Computed values

Formula & Symmetry & Method & Result \\
\hline
monoclinic Nd$_2$AlGe$_6$ & C2/m & r2SCAN & plasma frequency 3.05 eV; r.m.s. Fermi speed 5.68 ×10⁵ m/s; λ × ρ$_0$ 33.4 ×10⁻¹⁶ Ω m²; lowest free-carrier plasma energy 2.00 eV; largest principal plasma frequency 3.62 eV; product of bulk resistivity and mean free path (ρ$_{0λ}$) along the optimal axis 24.6 ×10⁻¹⁶ Ω m² \\
monoclinic C$_{11}$H$_{13}$ClN$_2$O$_2$ & P2$_1$ & r2SCAN+rVV10 & average volume per atom 9 Å³/atom \\